First-principles data

Compound  System  Theory  Remark  Anisotropic ¹⁰⁷Ag hyperfine constant b (A_∥ = a + 2b) [MHz]
ZnO  Ag–N complex (Ag_{Zn}–N_{O}), charge +1, spin 1/2, about Cs symmetry, nucleus: Ag with 1 N at 2.12 Å, 2 O at 2.32 to 2.33 Å and 1 Zn at 2.71 Å, part of the defect, 2.12 Å from the atom with the most spin  DFT-HSE06  transition-metal guests' couplings missed their lab check; this charge is never the stable one; the ground state is unsure; the orbital term is left out, and may be large  12.3